DFT results

palladium diantimonide [Pnnm], uniaxially strained by +1.2% along [010] by PBEsol → DOS within ~0.2 eV of EF 0.389 states/eV per atom, strain energy per atom 1.498 meV/atom, uniaxial stress (tension positive) 1.643 GPa